Computed values

Within HISS, Cl substituting for I (site 1 of 2) in a sheet of ZrI2 (1 in 24) (remark: doubtful: the step to a band edge, which was taken from another method's bands, may not hold here) is found to have an ionisation energy of 4.5 eV.

Within WC, the (010) facet of orthorhombic Cu2SiSeTe2 [Cmc21] (10.5 Å film) is found to have an ionisation energy of 4.7 eV.

The (110) facet of monoclinic BiAuMgTe3 [P21/m] (7.8 Å film) was studied in r²SCAN, where its ionisation energy equals 5.2 eV.

The (11-20) facet of rhombohedral Sn2Pb3S2Se3 [R3m] (4.2 Å film) was studied in PBEsol, where its ionisation energy equals 4.7 eV.

Within HSE06, the (110) facet of cubic CoCaNaH6 [F-43m] (4.9 Å film) is found to have an ionisation energy of 6.3 eV.

Within r²SCAN, the (100) facet of tetragonal ordered CdSe0.8Te0.2 [I-4] (19.5 Å film) is found to have an ionisation energy of 5.7 eV.

A (001) thin film of PbLiCsSe2 (about 10 Å thick (on the ordered crystal's own axes), with K for the outermost Cs) was studied in HSE06, where its ionisation energy equals 4.5 eV.

The (100) facet of tetragonal Ba4SbTe2Br [I4/mmm] (6.9 Å film) was studied in SCAN, where its ionisation energy equals 3.5 eV.

Within r²SCAN, a 2D form of monoclinic TiCl3 [C2/c] (2 layers) is found to have an ionisation energy of 5.7 eV.

The (100) facet of orthorhombic HfSi2C3 [Imm2] (9.6 Å film) was studied in PBEsol, where its ionisation energy equals 4.5 eV.

Within PBEsol, the (010) surface of GaNbO4 [P2/c] (16.7 Å film) is found to have an ionisation energy of 7.4 eV.

The (001) facet of triclinic KHSeO3 [P-1] (11.7 Å film) was studied in HISS, where its ionisation energy equals 6.8 eV.